Simulation summary

## Ta2NbC3 (P-62m), at 4 GPa
SevenNet-l3i5 (machine-learned potential) results
volume: 11.8 Å³ per atom

## trigonal HfSi3C2Ge2 (P3m1, trigonal)
DFT-PBE results
remark: doubtful: it includes the strain energy of another functional's geometry
formation energy: 0.16 eV per atom

## hexagonal CoAg (P-6m2, hexagonal), cell parameters taken from CoCu
DFT-PBEsol results
density of states within about 0.2 eV of the Fermi level: 1.078 states/eV per atom
mean Fermi velocity: 3.027 10⁵ m/s
spin polarisation near the Fermi level: -73.12 %
largest spin moment on one atom: 1.544 μB

## tetragonal YCoGa5 (P4/mmm, tetragonal)
DFT-r2SCAN results
density of states within about 0.2 eV of the Fermi level: 0.269 states/eV per atom

## NaLiTaNbO6 (R3), -3% biaxial strain in the (11-20) plane
DFT-PBE results
energy relative to the unstrained cell: 16.32 meV/atom
mean in-plane stress, positive in tension: -7.666 GPa

## rhombohedral Hf2Zr3CN4 (R-3m, rhombohedral), biaxial ε∥ = -0.5%, (0001) plane
DFT-r2SCAN results
lattice constant a: 3.225 Å
lattice constant c: 39.84 Å
density: 9.699 g/cm³
mean distance to the nearest neighbour: 2.281 Å
shortest distance from N to its first shell of neighbours: 2.278 Å
longest distance from N to its first shell of neighbours: 2.302 Å

## monoclinic HfTiV2N4 (P2/m, monoclinic)
DFT-PBE results
remark: doubtful: it includes the strain energy of another functional's geometry
formation energy: -1.27 eV per atom

## orthorhombic Co4HfNbSi4 (Cmmm, orthorhombic)
DFT-PBE results
density of states within about 0.2 eV of the Fermi level: 0.500 states/eV per atom

## trigonal Cd3O2Se (P-3m1, trigonal)
LDA (VWN) results
density of states within about 0.2 eV of the Fermi level: 0.141 states/eV per atom

## LaGa2 (P6/mmm), +0.5% biaxial strain in the (0001) plane
DFT-PBEsol results
remark: doubtful
strain normal to the (0001) plane: -0.392 %

## C11b NbSi2 (I4/mmm)
PET-MAD-S 1.6 (machine-learned potential) results
remark: without LO-TO splitting
highest zone-center phonon frequency: 339 cm⁻¹

## In5GaSe6, atomically thin sheet, both in-plane lattice constants changed by +1.5%
DFT-r2SCAN results
remark: doubtful
ionization potential: 6.11 eV